low-cristobalite SiO$_{2}$(101) (single-silanol coverage: 4.9 nm⁻²), band of the symmetric Si-C stretch of CH3 bonded to Si (mixed with the symmetric Si-O stretch of O bonded to two Si; one mode per cell) at the reacting site before the step O-SiMe3* + AlMe2(OiPr) → O-AlMe(OiPr)* + SiMe4 (earlier: SiMe3(NMe2) binds at O-H and loses NMe2 as HNMe2), slab model with a cell area of 1.6 nm² by r²SCAN+rVV10 (remark: not checked against measurements; less sure, as it couples to atoms that were held) → infrared intensity (per cell, field normal to the surface) 5.9 km/mol